Calculated properties

compound & case & functional & shortest Cl-Ru distance [Å] & shortest Cl-Al distance [Å] & shortest Cl-Cl distance [Å] & Bader charge of the Cl solute [e] & expansion normal to the boundary, relative to the clean one [Å] \\
\hline
Cl substituting for Al at the Σ5 (210)[001] symmetric tilt grain boundary in CsCl-type RuAl & 2.51 solute atoms per nm² & DFT-r2SCAN & 2.41 & 2.61 & 2.98 & -0.64 & 0.09 \\